First-principles data

With PBEsol, we obtain for Ti$_{2}$PdCoSi$_{4}$ (space group Pm, #6) a mean distance d$_{avg}$ of the 9 nearest atoms from the Co site of 2.456 Å.